Calculated properties

Q: What does r2SCAN give for HfTa5B4 (P4/m)?
A: The wavelength of the dip in reflectivity is 730 nm and the minimum reflectance of the dip is 46 %.

Q: What does r2SCAN give for monoclinic Rb2Mo(O2)4 (P21/c)?
A: The m_e* (DOS) is 12 m_0, the 300 K effective density of conduction-band states N_C is 1.1e+21 cm^-3, the energy offset of the second conduction band from the first is 0.00 eV, the effective mass (holes) is 31 m_0, the density of states effective mass of holes is 15 m_0 and the effective density of states in the valence band at 300 K is 1.4e+21 cm^-3.